- AlN(0001), with three F for every four top Al atoms, surface Al atom (bonded to 3 N and F; 1.8 Å below the adsorbate-free surface's top heavy atom) beside intact adsorbed ZrCl4, coverage 1.00 per nm²: r²SCAN on r²SCAN+rVV10 geometries (remark: the slab has an unscreened polarization field; a bond of the surface opens) Bader charge of Al (ground state) 2.43 e, Bader charge of Al (with the core hole, counting its charge) 2.69 e